MnGaCr4S8 in No. 216
functional: DFT-r2SCAN
permittivity at 633 nm (ε1): 9.4
permittivity at 633 nm (ε2): 3.0

ErNiB4 in I4/mmm
functional: DFT-r2SCAN
permittivity at 633 nm (ε1): 1.3
permittivity at 633 nm (ε2): 18

CuAg2Zn in P4mm
functional: DFT-r2SCAN
permittivity at 633 nm (ε1): -20
permittivity at 633 nm (ε2): 3.9

Sc2CuAl9 in No. 123
functional: DFT-r2SCAN
permittivity at 633 nm (ε1): -13
permittivity at 633 nm (ε2): 38

TaMoZn4 in No. 216
functional: DFT-r2SCAN
permittivity at 633 nm (ε1): 8.5
permittivity at 633 nm (ε2): 21

Zn2InGa5 in No. 71
functional: DFT-r2SCAN
permittivity at 633 nm (ε1): -46
permittivity at 633 nm (ε2): 35

Sc2GaSb in Cmcm
functional: DFT-r2SCAN
permittivity at 633 nm (ε1): 6.1
permittivity at 633 nm (ε2): 19

D03 LaMg3
functional: DFT-r2SCAN
permittivity at 633 nm (ε1): 1.3
permittivity at 633 nm (ε2): 32

FrZnBi in No. 187
functional: r2SCAN+rVV10
permittivity at 633 nm (ε1): 13
permittivity at 633 nm (ε2): 10

Y6Mg5Sn in Cmmm
functional: DFT-r2SCAN
permittivity at 633 nm (ε1): -2.2
permittivity at 633 nm (ε2): 19

Ni2PdPt3 in No. 123
functional: DFT-r2SCAN
permittivity at 633 nm (ε1): -17
permittivity at 633 nm (ε2): 21

Y3Ga3Si2 in No. 63
functional: DFT-r2SCAN
permittivity at 633 nm (ε1): 3.8
permittivity at 633 nm (ε2): 20

LaBi2Sb in No. 123
functional: r2SCAN+rVV10
permittivity at 633 nm (ε1): -16
permittivity at 633 nm (ε2): 25

MoGaB in No. 63
functional: DFT-r2SCAN
permittivity at 633 nm (ε1): 17
permittivity at 633 nm (ε2): 13

PrAu2Si2 in I4/mmm
functional: DFT-r2SCAN
permittivity at 633 nm (ε1): 3.5
permittivity at 633 nm (ε2): 18

Y2ZrIn3 in No. 123
functional: DFT-r2SCAN
permittivity at 633 nm (ε1): 3.7
permittivity at 633 nm (ε2): 19

TiNi3Zn2 in P4/mmm
functional: DFT-r2SCAN
permittivity at 633 nm (ε1): -5.7
permittivity at 633 nm (ε2): 18

Mg5ZnGa4 in No. 123
functional: DFT-r2SCAN
permittivity at 633 nm (ε1): -24
permittivity at 633 nm (ε2): 4.4

Hf3ZrNi2 in Cmcm
functional: DFT-r2SCAN
permittivity at 633 nm (ε1): -7.2
permittivity at 633 nm (ε2): 22

Sr2PdAu in P21/m
functional: DFT-r2SCAN
permittivity at 633 nm (ε1): -3.4
permittivity at 633 nm (ε2): 14

Ba4CaSn3O12 in Im-3m
functional: DFT-r2SCAN
permittivity at 633 nm (ε1): 2.4
permittivity at 633 nm (ε2): 0.33

Ta3GaB2 in P63/mmc
functional: DFT-r2SCAN
permittivity at 633 nm (ε1): 5.0
permittivity at 633 nm (ε2): 23

L21 NdAu2In
functional: DFT-r2SCAN
permittivity at 633 nm (ε1): -15
permittivity at 633 nm (ε2): 11

RhZnGe in No. 129
functional: DFT-r2SCAN
permittivity at 633 nm (ε1): -0.44
permittivity at 633 nm (ε2): 8.8

Ca2Pt5P2 in No. 123
functional: DFT-r2SCAN
permittivity at 633 nm (ε1): -7.6
permittivity at 633 nm (ε2): 30

Zr2Ti3Rh in R-3m
functional: DFT-r2SCAN
permittivity at 633 nm (ε1): -4.1
permittivity at 633 nm (ε2): 28

Re2Al in No. 139
functional: DFT-r2SCAN
permittivity at 633 nm (ε1): 18
permittivity at 633 nm (ε2): 19

CaMgIn2 in Pnma
functional: DFT-r2SCAN
permittivity at 633 nm (ε1): -10
permittivity at 633 nm (ε2): 35

CsAuGa2 in No. 63
functional: DFT-r2SCAN
permittivity at 633 nm (ε1): -2.2
permittivity at 633 nm (ε2): 9.2

Sr6RhPt in No. 163
functional: DFT-r2SCAN
permittivity at 633 nm (ε1): -5.4
permittivity at 633 nm (ε2): 8.5

Tb2Au2Sn in No. 127
functional: DFT-r2SCAN
permittivity at 633 nm (ε1): -0.31
permittivity at 633 nm (ε2): 24

Y2MgIr4Ge3 in P-4m2
functional: DFT-r2SCAN
permittivity at 633 nm (ε1): 3.0
permittivity at 633 nm (ε2): 18